First-principles data

r²SCAN gives the Ba-Au-In compound Ba2AuIn7 (#115) a 450 nm reflectance of 60 %, a 550 nm reflectance of 58 %, a 633 nm reflectance of 59 % and a 650 nm reflectance of 60 %.
r²SCAN predicts that the W-Rh-Pt compound W2RhPt (#25) has a 450 nm reflectance of 55 %, a 550 nm reflectance of 54 %, a 633 nm reflectance of 54 % and a 650 nm reflectance of 55 %.
r²SCAN gives the Pt-Cu-Sn compound Pt6CuSn (#123) a 450 nm reflectance of 60 %, a 550 nm reflectance of 65 %, a 633 nm reflectance of 66 % and a 650 nm reflectance of 66 %.
r²SCAN gives the Zr-Ti-Co compound ZrTi2Co (#63) a 450 nm reflectance of 57 %, a 550 nm reflectance of 56 %, a 633 nm reflectance of 56 % and a 650 nm reflectance of 56 %.